r2SCAN gives Ru2Pt (I4/mmm, no. 139) an unscreened intraband plasma energy of 7.78 eV, a minimum unscreened plasma energy over polarizations of 5.86 eV, a plasmonic quality factor −ε_1/ε_2 at 633 nm of 0.73, a total solar absorptance of an opaque surface of 21 %, a visible light transmission (VLT) through a 10 nm film of 8 % and a hyperbolic spectral bandwidth Δ(ħω) of 0.00 eV. r2SCAN gives ScAuGa2 (P4/mmm, no. 123) a volume-normalised absorption cross-section of a small spherical particle in water over 400–700 nm of 13 μm²/μm³ and a volume-normalised absorption cross-section of a small spherical particle in water over 700–1350 nm of 5.2 μm²/μm³. r²SCAN+rVV10 gives KBiGeTe3 (P3m1, no. 156) an occupation n_3p per K atom of 6.0, a band center ε_3p − E_VBM of occupied K states of -14.13 eV, an occupation n_6s per Bi atom of 2.0, a band center ε_6s − E_VBM of occupied Bi states of -10.51 eV, an occupation n_6p per Bi atom of 2.5 and an occupation n_4s per Ge atom of 1.9. r2SCAN gives NbV2C (Cmcm, no. 63) an occupation n_4d per Nb atom of 4.2, a band center ε_4d − E_F of occupied Nb states of -2.34 eV, an occupation n_3d per V atom of 3.9, a band center ε_3d − E_F of occupied V states of -1.88 eV, an occupation n_2p per C atom of 3.4 and a band center ε_2p − E_F of occupied C states of -4.20 eV. HSE06 predicts that monoclinic WO2 has a calculated VBM–CBM gap of 0.19 eV. r2SCAN gives L12 AgAu3 a mean atomic volume of 17.4 Å³/atom. r2SCAN gives Ca2IrN2 (I4/mmm, no. 139) an unscreened intraband plasma energy of 1.94 eV, a minimum unscreened plasma energy over polarizations of 1.75 eV, a lowest plasmon energy ħω_pl of 1.42 eV, a width of the transparent window on the high-energy side of the plasmon of 0.00 eV, a total solar absorptance of an opaque surface of 60 % and a visible light transmission (VLT) through a 10 nm film of 35 %. HSE06 predicts that C14H12BClN2O2 (C2/m, no. 12) has a calculated smallest direct gap of 3.73 eV and a calculated E_gap with SO coupling of 3.71 eV. r2SCAN predicts that ZrZn2Al5 (I4/mmm) has a plasma energy ħω_p of 4.70 eV, a square root of the mean-square Fermi velocity of 5.72 ×10⁵ m/s, a product of resistivity and mean free path of 13.9 ×10⁻¹⁶ Ω m², a minimum plasma frequency of 4.48 eV, a maximum plasma frequency of 5.10 eV and a product of resistivity and electron mean free path along the most favourable axis of 11.3 ×10⁻¹⁶ Ω m². r2SCAN gives Y2RuIn (P4/mmm, no. 123) a reflectance at a wavelength of 450 nm of 49 %, a reflectance at a wavelength of 550 nm of 50 %, a reflectance at a wavelength of 633 nm of 51 % and a reflectance at a wavelength of 650 nm of 52 %. r2SCAN gives CaMg2Au4 (I4/mmm) a mean atomic volume of 19.6 Å³/atom. r2SCAN gives La4NiRh2 (Fdd2, no. 43) a density of states at the Fermi energy of 0.64 per eV per atom.